Calculated properties

formula & space group & method & result \\
\hline
Ga$_6$Ir$_7$Sc$_4$ & Im$\bar{3}$m & r2SCAN meta-GGA & ε$_1$ at 633 nm 11; imaginary permittivity ε″ at 633 nm 12 \\
FeNaK$_3$Cl$_6$ & C2/c & HSE06 hybrid DFT & largest sphere-integrated Fe moment magnitude 3.62 μ_B \\
CeNCl & P4/nmm & r2SCAN meta-GGA & Bader partial charge averaged over Ce sites 2.11 e; Bader partial charge averaged over N sites -1.37 e; Bader partial charge averaged over Cl sites -0.74 e \\
Nb3InSn & P21/m & r2SCAN meta-GGA & ρ × λ (worst axis) 20.7 ×10⁻¹⁶ Ω m² \\
YAgRb$_2$F$_6$ & P2$_1$/c & r2SCAN meta-GGA & Bader partial charge averaged over Rb sites 0.91 e; Bader partial charge averaged over Ag sites 0.79 e; Bader partial charge averaged over Y sites 2.35 e; Bader partial charge averaged over F sites -0.83 e \\
K14In4O13 & P21/c & r2SCAN meta-GGA & average Bader volume of K 21.7 Å3; average Bader volume of In 15.5 Å3; average Bader volume of O 20.6 Å3 \\
Al$_3$Au$_2$IrTiHf$_2$ & Amm2 & r2SCAN meta-GGA & average imaginary part of the interband relative permittivity (800–2500 nm) 32 \\
ThCdRb$_2$Se$_4$ & P2/m & r²SCAN+rVV10 & closest Cd–Se contact distance 2.87 angstrom; closest Th–Se contact distance 2.92 angstrom; closest Rb–Se contact distance 3.36 angstrom \\